DFT results

BaCuSbSe3 (space group P2_1/m) | PET-MAD-S 1.6 (machine-learned potential) | bulk modulus K: 38 GPa
HfMoNi2Ge4 (space group P4mm) | r2SCAN meta-GGA | magnetic moment per atom: 0.1 Bohr magnetons per atom
BaScGaTe4 (space group P-42m) | r2SCAN meta-GGA (remark: without LO-TO splitting) | highest-frequency Γ mode without LO–TO splitting: 265 cm⁻¹
ordered Mg0.4Cd0.2Zn0.4Se (space group R3m), +1% (0001) biaxial strain | DFT (PBEsol) | lowest optical phonon frequency at Γ (imaginary shown as negative): 30.87 cm⁻¹
HgSnAsSb (space group R3m) | r2SCAN meta-GGA | formation energy: 0.0 eV per atom
BaClBr (space group P4/nmm), on the lattice of SrClBr | BLYP | calculated direct band gap: 5.298 eV
Au4Al3 (space group I4/mmm) | r2SCAN meta-GGA | lowest optical phonon frequency at Γ (imaginary shown as negative): 38.64 cm⁻¹
ZnCd3As4P4 (space group P1) | DFT (PBEsol) | formation energy: -0.1 eV per atom